r2SCAN run on monoclinic C12GeSi11 in Pm finished: bulk modulus = 225 GPa
r2SCAN+U run on TlCuO in P212121 finished: shear modulus = 8 GPa, Young's modulus = 20 GPa
HSE06 with spin-orbit coupling where it matters, averaged at 300 K, over all directions run on trigonal C7MgSi7 in P3m1 finished: mean hole mass in HSE06 = 1.00 mₑ
r2SCAN run on Al5CN4 in R3m, (01-12) surface finished: surface energy = 1.96 J/m²
r2SCAN run on W3Ge in Pm-3n finished: formation energy = 0.18 eV per atom
phonons at Γ and the response to a field (r2SCAN) run on tetragonal GaGeO6Sb in P4_2nm, temperature: 300, bands: hse06, carriers: electrons, doping: 19 finished: static permittivity, as AMSET was given it = 12.3, polar phonon's effective energy = 75 meV
r2SCAN run on rhombohedral As2O8Sr3 in R-3m finished: calculated band gap = 5.03 eV
self-consistent phonons (a learned potential corrected by r2SCAN+rVV10, on DFT's structure as the potential relaxed it when warm) run on trigonal As2Ge3HgSi4 in P-3m1 finished: static frequency of the softest mode that doubles the cell at 300 K by SCPH in a potential corrected to r2SCAN = 17 cm⁻¹, static frequency of the lowest optical mode at Γ at 300 K by SCPH in a potential corrected to r2SCAN = 11 cm⁻¹, static frequency of the lowest optical mode at Γ, if it's polar, at 300 K by SCPH in a potential corrected to r2SCAN = 11 cm⁻¹, lowest static frequency in the superlattice at 300 K by SCPH in a potential corrected to r2SCAN = 11 cm⁻¹, vibrational free energy at 300 K by SCPH in a potential corrected to r2SCAN = -12.7 meV per atom